When trigonal F6 Ga1 Hg1 Rb1 (space group P312) is calculated with PBEsol, the computed energy band gap is 3.15 eV.

We ran PBEsol on triclinic Au1 Cd1 Cu1 Ge1 S3 Te1 (space group P1) (remark: doubtful: two programs disagree under PBEsol) and found that its computed energy band gap is 0.27 eV.

When monoclinic Br1 Cl1 H2 Na4 O2 (space group Pm) (-3% [010] uniaxial strain, lateral dimensions fixed) is calculated with r2SCAN, the computed energy band gap is 4.32 eV.

When monoclinic ordered CdSiP0.5Sb0.5As (space group C2) is calculated with HSE06, the computed energy band gap is 1.29 eV.

When orthorhombic Mo6 Nb3 W1 (space group Amm2) is calculated with optB86b-vdW, the computed energy band gap is 0.00 eV.

When Au2SiS3 (space group Cc) is calculated with HISS+SOC, the computed energy band gap is 3.06 eV.

We ran HISS on Mg2AgGaTe4 (space group I-42m) (+1.5% uniaxial strain along [001]) and found that its computed energy band gap is 2.58 eV.

When Co2Sn3Pb (space group Fmm2) (at 8 GPa) is calculated with rev-vdW-DF2, the computed energy band gap is 0.00 eV.

When NbSi2 (space group Cmcm) (+2.4% biaxial strain in the (001) plane) is calculated with PBEsol, the computed energy band gap is 0.00 eV. In the lab, unstrained NbSi2 (phase not stated) shows a band gap of 0 eV (metallic, no gap).

When rhombohedral As2 Bi1 Sb1 (space group R3m) (+0.5% uniaxial strain parallel to [1-100]) is calculated with HSE06+D3(BJ), the computed energy band gap is 0.00 eV.

When VAu5 (space group Amm2) is calculated with HSE06, the computed energy band gap is 0.00 eV.

We ran HSE06 on MgYGaO4 (space group Imma) and found that its computed energy band gap is 4.34 eV.

When beta-BiAsO4 is calculated with GW (G0W0 from HSE06), the computed energy band gap is 5.13 eV.

When trigonal C4 Ge3 Ti1 (space group P3m1) (lattice fixed to that of TiSi3C4) is calculated with HISS, the computed energy band gap is 1.57 eV.

When orthorhombic C1 Ge3 Pb1 Si3 (space group Amm2) ((010) plane strained biaxially by +2.25%) is calculated with HSE06, the computed energy band gap is 0.00 eV.

We ran r2SCAN on ScIn2N3 (space group P3m1) (+2% biaxial strain in the (0001) plane, other dimensions held) and found that its computed energy band gap is 0.89 eV.

We ran HISS on tetragonal Au2 Ca1 Sn2 (space group I4/mmm) and found that its computed energy band gap is 0.00 eV.

When rhombohedral ordered In0.4Ga0.2Al0.4Sb (space group R3m) is calculated with r2SCAN, the computed energy band gap is 0.22 eV.

When monoclinic Cs1 I2 (space group C2/m) ((100) plane strained biaxially by -1%) is calculated with HSE06, the computed energy band gap is 2.28 eV.

When rhombohedral F6 Ni1 Sn1 (space group R-3) (under 5 GPa pressure) is calculated with HSEsol, the computed energy band gap is 5.25 eV.

When cubic In1 Pd2 (space group Fd-3m) is calculated with HSE06, the computed energy band gap is 0.00 eV.

When GaAlBP3 (space group P3m1) (-0.75% biaxial strain in the (0001) plane) is calculated with HSE06, the computed energy band gap is 1.57 eV.

We ran PBEsol+DMFT on tetragonal Nb1 Ni1 Si2 (space group P4/nmm) and found that its computed energy band gap is 0.00 eV.

We ran r²SCAN+D3(BJ)-ATM on orthorhombic Cl3 H1 Rb4 (space group Cmmm) (under 8 GPa pressure) and found that its computed energy band gap is 4.37 eV.